Computed values

GGA-PBEsol predicts that the band of the antisymmetric Mo-O stretch of O bonded to Mo (one mode per cell) at the reacting site after the step O-H* + MoO2Cl2 → O-MoO2Cl* + HCl on fully passivated Si(100)-2×1 with one OH on each dimer atom along one side of the row and one H on each along the other (1.2 nm² cell) (remark: not checked against measurements; the product may have lower forms) has an infrared intensity (per cell, field normal to the surface) of 82 km/mol.